{"formula": "MgZrPtAg", "sg": "F-43m", "case": "(110) surface, 4.6 Å film", "xc": "DFT-LDA", "E_vac − EF [eV]": 4.06}
{"formula": "tetragonal Al3 Ni2 Ta1", "sg": "#123", "case": "(110) surface plane, film thickness 4.0 Å", "xc": "HISS+SOC", "remark": "doubtful", "mean density of states in a window of roughly ±0.2 eV centred on EF [states/eV per atom]": 0.350}
{"formula": "zinc-blende GaN", "sg": "F-43m", "case": "Ni substituting for Ga, 1 in 16", "xc": "r2SCAN meta-GGA", "total spin magnetic moment of the cell [μ_B]": 3, "largest local spin magnetic moment μ_spin [μ_B]": 1.750}
{"formula": "hexagonal Al1 B8 Ta3", "sg": "#191", "case": "neutral antisite Ta on the Al sublattice, simulation box of 48 atoms", "xc": "SG4", "mean density of states in a window of roughly ±0.4 eV centred on EF [states/eV per atom]": 0.269}